{"compound": "MgCdSSe", "space_group": "No. 160", "method": "DFT-PBEsol", "hole mass (harmonic mean over directions) [m_e]": 0.395}